DFT results

| compound | space group | case | theory | remark | result | experiment |
|---|---|---|---|---|---|---|
| L12 TiPd3 | - | +1.6% [001] uniaxial strain, lateral dimensions fixed | GGA-PBEsol | - | mean Fermi speed 2.480 10⁵ m/s; free-carrier plasma energy averaged over all directions 2.591 eV; ab-plane unscreened plasma frequency 2.563 eV; ħω_p,c 2.648 eV; ρ0λ averaged over transport directions 32.19 10⁻¹⁶ Ω m²; in-plane ρ0 × λ (⊥ c) 32.42 10⁻¹⁶ Ω m² | - |
| AuCu3-type YSn3 | Pm-3m | - | GGA-PBEsol | - | mean Fermi speed 7.184 10⁵ m/s; shear modulus (VRH average) 21.25 GPa; E_Hill 57.52 GPa; c11 80.44 GPa; c12 57.75 GPa; c44 32.31 GPa | - |
| B2 TiOs | Pm-3m | on the lattice of TiMo | PBEsol+SOC | doubtful | mean Fermi speed 5.639 10⁵ m/s | - |
| LaTe (lanthanum monotelluride) | P63/mmc | - | DFT-LDA | doubtful | mean Fermi speed 3.795 10⁵ m/s | - |
| hcp rhenium | P63/mmc | ε_biax = +3% in the (10-10) plane | GGA-PBEsol | doubtful | mean Fermi speed 4.994 10⁵ m/s | - |
| LiIn | Pm-3m | - | GGA-PBE | doubtful | mean Fermi speed 12.26 10⁵ m/s | - |
| Ti2PtAl | P3m1 | lattice parameters set to Ti2CuAl values | r²SCAN | doubtful | mean Fermi speed 2.919 10⁵ m/s | - |
| L11 PtCu | R-3m | at 10 GPa | GGA-PBEsol | - | mean Fermi speed 7.704 10⁵ m/s; free-carrier plasma energy averaged over all directions 7.267 eV; ab-plane unscreened plasma frequency 8.118 eV; ρ0λ averaged over transport directions 7.888 10⁻¹⁶ Ω m²; in-plane ρ0 × λ (⊥ c) 6.456 10⁻¹⁶ Ω m²; (ρλ)_c 14.18 10⁻¹⁶ Ω m² | - |
| AlCu | P4/mmm | - | GGA-PBEsol | doubtful | mean Fermi speed 8.785 10⁵ m/s | - |
| VSe (vanadium(II) selenide) | P63/mmc | - | GGA-PBE | not the ground state; doubtful | mean Fermi speed 2.694 10⁵ m/s | - |
| LuPd3 | Pm-3m | - | GGA-PBE | - | mean Fermi speed 4.078 10⁵ m/s | - |
| InAlNSb | R3m | - | vdW-DF-cx | doubtful | mean Fermi speed 4.297 10⁵ m/s | - |
| hcp cadmium metal | - | - | RPBE | doubtful | mean Fermi speed 12.22 10⁵ m/s | - |
| CsCl-type MgPd | Pm-3m | biaxially strained by +2% in the (001) plane, cell otherwise fixed | DFT-LDA | doubtful | mean Fermi speed 6.316 10⁵ m/s | - |
| fcc elemental silver | - | - | GGA-PBEsol | - | mean Fermi speed 14.12 10⁵ m/s; free-carrier plasma energy averaged over all directions 9.216 eV; ρ0λ averaged over transport directions 8.323 10⁻¹⁶ Ω m² | plasma energy = 9 eV |
| Ag2In | R-3m | - | GGA-PBE | - | mean Fermi speed 11.59 10⁵ m/s; free-carrier plasma energy averaged over all directions 8.652 eV; ab-plane unscreened plasma frequency 8.831 eV; ħω_p,c 8.283 eV; ρ0λ averaged over transport directions 8.612 10⁻¹⁶ Ω m²; in-plane ρ0 × λ (⊥ c) 8.075 10⁻¹⁶ Ω m² | - |